Calculated properties

Task: estimate the PBEsol result for tetragonal Mn5NiS8 [I-4m2].
Answer: lattice constant a 6.704 Å and unit-cell parameter c 9.484 Å

Q: What does r²SCAN give for Co substituting for Ni (site 1 of 3) in Ca2Ni3P4 [P-4m2] (1 in 12)?
A: The lattice constant a is 3.874 Å, the unit-cell parameter c is 9.158 Å, the average distance from the impurity site to the 4 nearest atoms is 2.245 Å and the volumetric strain based on volume per atom is -0.188 %.

Q: What does r²SCAN give for tetragonal Sr2Ir3AgSn4 [P-4m2]?
A: The lattice constant a is 4.612 Å and the unit-cell parameter c is 10.80 Å.

Task: estimate the r²SCAN result for monoclinic HfSn3S5Se3 [Cm].
Answer: lattice constant a 12.85 Å, unit-cell edge length b 7.622 Å and unit-cell parameter c 7.430 Å

Task: estimate the r²SCAN result for an As dopant on a Se site (As_Se) (site 1 of 2) in triclinic ordered ZnSe0.5Te0.5 [P1] (site fraction 1/8).
Answer: lattice constant a 4.150 Å, unit-cell edge length b 7.208 Å, unit-cell parameter c 7.222 Å, average distance from the impurity site to the 4 nearest atoms 2.396 Å and volumetric strain based on volume per atom -0.285 %

Q: What does r²SCAN give for F substituting for O in Ba2TiPbO6 [Fm-3m] (1 in 18)?
A: The lattice constant a is 8.345 Å, the average distance from the impurity site to the 2 nearest atoms is 2.255 Å and the volumetric strain based on volume per atom is 2.467 %.

Task: estimate the r²SCAN result for orthorhombic Sr2NiSi3 [Pmm2].
Answer: lattice constant a 3.943 Å, unit-cell edge length b 4.720 Å and unit-cell parameter c 7.147 Å

Q: What does r²SCAN give for an In dopant on an Al site (In_Al) (site 4 of 6) in monoclinic GaAl6P6Sb [Cm] (site fraction 1/18)?
A: The lattice constant a is 6.822 Å, the unit-cell edge length b is 3.939 Å, the unit-cell parameter c is 22.80 Å, the average distance from the impurity site to the 4 nearest atoms is 2.638 Å and the volumetric strain based on volume per atom is 0.825 %.

Task: estimate the r²SCAN result for tetragonal SrFeRhP2 [I-4m2].
Answer: lattice constant a 3.859 Å, unit-cell parameter c 11.78 Å, D_calc 5.838 g cm⁻³, mean nearest-neighbour distance 2.462 Å and average distance from Sr to its 22 nearest neighbors 3.537 Å

Q: What does r²SCAN+D3(BJ) give for a Bi dopant on a Hf site (Bi_Hf) (site 1 of 2) in monoclinic Hf2ZrTaS8 [P2/m] (site fraction 1/4)?
A: The lattice constant a is 6.291 Å, the unit-cell edge length b is 3.617 Å, the unit-cell parameter c is 11.61 Å, the average distance from the impurity site to the 6 nearest atoms is 2.682 Å and the volumetric strain based on volume per atom is 1.902 %.

Q: What does r²SCAN give for a Sn dopant on a Ti site (Sn_Ti) in NiAs-type titanium monoselenide (site fraction 1/18)?
A: The lattice constant a is 3.491 Å, the unit-cell parameter c is 6.770 Å, the average distance from the impurity site to the 6 nearest atoms is 2.768 Å and the volumetric strain based on volume per atom is 4.136 %.

Q: What does r²SCAN give for a P dopant on a Si site (P_Si) (site 6 of 8) in trigonal SnGeSi4 [P3m1] (x_P = 12.5%)?
A: The lattice constant a is 3.972 Å, the unit-cell parameter c is 19.82 Å, the average distance from the impurity site to the 4 nearest atoms is 2.502 Å and the volumetric strain based on volume per atom is -0.958 %.